tetragonal ScTiP [P4/nmm, #129], neutral N in an interstitial position (Nᵢ), 48-atom cell, μi = μi(pure element)
functional: r²SCAN
formation energy: -1.94 eV

tetragonal TiIn₃ [I4/mmm, #139], neutral missing Ti atom (V_{Ti}), titanium-rich, 36 atoms/cell
functional: HSE06
remark: doubtful: it includes the strain energy of another functional's geometry
formation energy: 0.85 eV

Ti2Cl3Br3 [P-62m], neutral Ti vacancy, 24-atom cell, from the pure elements
functional: rev-vdW-DF2
formation energy: 2.53 eV

triclinic In₄AlN₂As₃ [P1, #1], neutral missing As atom (V_{As}) (site 1 of 3), 30-atom cell, μi = μi(pure element)
functional: PBEsol
formation energy: 0.61 eV

BaSrZn2 [R3m], neutral Zn vacancy (site 1 of 2), 28-atom cell, from the pure elements
functional: MACE-MPA-0 (machine-learned potential)
formation energy: 0.81 eV

rhombohedral Cd₂Zn₃Te₅ [R3m, #160], neutral missing Cd atom (V_{Cd}) (site 1 of 2), 40-atom cell, μi = μi(pure element)
functional: r2SCAN+D3(BJ)-ATM+SOC
remark: doubtful: it includes the strain energy of another functional's geometry
formation energy: 2.33 eV

monoclinic Ti₅Ir₆Zn [C2/m, #12], neutral Zn on the Ir site (Zn_{Ir}) (next to 4 Ir, 6 Ti and 2 Zn), 24-atom cell, μi = μi(pure element)
functional: r²SCAN
formation energy: 1.42 eV

monoclinic InGa₃As₂Sb₂ [C2, #5], neutral In on the As site (In_{As}), 32-atom cell, μi = μi(pure element)
functional: optPBE-vdW
remark: doubtful: it includes the strain energy of another functional's geometry
formation energy: 1.77 eV

tetragonal BeGaAlTe₄ [I4̄, #82], neutral missing Te atom (V_{Te}), 35-atom cell, μi = μi(pure element)
functional: PBEsol
formation energy: 2.27 eV

tetragonal La₂CoZnBi [P4/mmm, #123], neutral Zn on the Bi site (Zn_{Bi}), 30-atom cell, μi = μi(pure element)
functional: r²SCAN
formation energy: 2.30 eV

NbW3S7Te [P3m1], neutral S vacancy (site 1 of 7), 36-atom cell, from the pure elements
functional: r2SCAN+SOC
remark: doubtful: it includes the strain energy of another functional's geometry
formation energy: 3.52 eV

monoclinic W₂GeSi₃ [P2₁/m, #11], neutral missing Ge atom (V_{Ge}), 24-atom cell, μi = μi(pure element)
functional: r²SCAN
formation energy: 1.92 eV

tetragonal SrRh₂Sn₂ [P4/nmm, #129], neutral Rh on the Sn site (Rh_{Sn}) (4-fold site), 30-atom cell, μi = μi(pure element)
functional: SOGGA
remark: doubtful: it includes the strain energy of another functional's geometry
formation energy: 1.83 eV

orthorhombic WTi₃O₈ [Pmm2, #25], neutral F in an interstitial position (Fᵢ), 24-atom cell, μi = μi(pure element)
functional: PBEsol
remark: doubtful
formation energy: -3.45 eV

rhombohedral Zr₄TiC₅ [R3̄m, #166], neutral N in an interstitial position (Nᵢ), 30-atom cell, μi = μi(pure element)
functional: OFR2
remark: doubtful: it includes the strain energy of another functional's geometry
formation energy: 1.85 eV

Zn2SnSiN4 [I-4], neutral Sn vacancy, 40-atom cell, from the pure elements
functional: r²SCAN
formation energy: 6.65 eV

Ba2IrPt3Ge4 [P-4m2], neutral Pt vacancy (4-fold site), 30-atom cell, from the pure elements
functional: r2SCAN+SOC
remark: doubtful: it includes the strain energy of another functional's geometry
formation energy: 1.32 eV

tetragonal La₂Pt₃NiGa₄ [P4̄m2, #115], neutral Ni on the Pt site (Ni_{Pt}) (4-fold site), 30-atom cell, μi = μi(pure element)
functional: HSE06
remark: doubtful: it includes the strain energy of another functional's geometry
formation energy: 1.20 eV

rhombohedral Sn₂Ge₃SiN₈ [R3m, #160], neutral missing Sn atom (V_{Sn}) (4-fold site), 28-atom cell, μi = μi(pure element)
functional: vdW-DF2
remark: doubtful: it includes the strain energy of another functional's geometry
formation energy: 5.30 eV

tetragonal Ta₂WSi₂ [P4/mbm, #127], neutral missing Ta atom (V_{Ta}), 30-atom cell, μi = μi(pure element)
functional: MS1
remark: doubtful: it includes the strain energy of another functional's geometry
formation energy: 1.63 eV

Sr2Ir2GaSi [P4mm], neutral Ir-on-Ga antisite, 24-atom cell, from the pure elements
functional: HSE06
remark: doubtful: it includes the strain energy of another functional's geometry
formation energy: 1.99 eV

Y2Ir3PdGa4 [P-4m2], neutral Pd-on-Ir antisite (4-fold site), 30-atom cell, from the pure elements
functional: mBEEF
remark: doubtful: it includes the strain energy of another functional's geometry
formation energy: -0.44 eV

triclinic AgSO₄ [P1̄, #2], neutral missing O atom (V_{O}) (site 4 of 4), 36-atom cell, μi = μi(pure element)
functional: HSE06
remark: doubtful: it includes the strain energy of another functional's geometry
formation energy: 0.90 eV

In3Ga4AlAs8 [Cm], neutral In vacancy (site 2 of 3), 32-atom cell, from the pure elements
functional: HSE06
remark: doubtful: it includes the strain energy of another functional's geometry
formation energy: 3.99 eV

triclinic KSO₄ [P1̄, #2], neutral missing K atom (V_{K}), 24-atom cell, μi = μi(pure element)
functional: SevenNet-l3i5 (machine-learned potential)
formation energy: 4.90 eV

tetragonal LaSnSe [I4/mmm, #139], neutral missing Sn atom (V_{Sn}), 30-atom cell, μi = μi(pure element)
functional: PET-MAD-S 1.6 (machine-learned potential)
formation energy: 1.21 eV

Sc4Ga3Ge [Pmm2], neutral Ge-on-Sc antisite (next to 6 Ga and 1 Ge), 32-atom cell, from the pure elements
functional: SOGGA11
remark: doubtful: it includes the strain energy of another functional's geometry
formation energy: 2.15 eV

trigonal MgCd₂S₃ [P3m1, #156], neutral missing S atom (V_{S}) (next to 4 Cd), 24-atom cell, μi = μi(pure element)
functional: PET-OMat-S (machine-learned potential)
formation energy: 2.72 eV

cubic Cr₄NiGaS₈ [F4̄3m, #216], neutral S on the Cr site (S_{Cr}), 28-atom cell, μi = μi(pure element)
functional: r²SCAN
remark: doubtful
formation energy: 4.16 eV

orthorhombic SrCa₂In₂Ge [Cmcm, #63], neutral missing Ge atom (V_{Ge}), 36-atom cell, μi = μi(pure element)
functional: r2SCAN+D3(BJ)
formation energy: 2.06 eV

Ir2CoGa4 [R-3m], neutral Ir-on-Ga antisite (11-fold site), 28-atom cell, from the pure elements
functional: PET-OMat-S (machine-learned potential)
formation energy: 1.37 eV

PuWC2 [Pnma], neutral Pu vacancy, 32-atom cell, from the pure elements
functional: MS0
remark: doubtful: it includes the strain energy of another functional's geometry
formation energy: 5.64 eV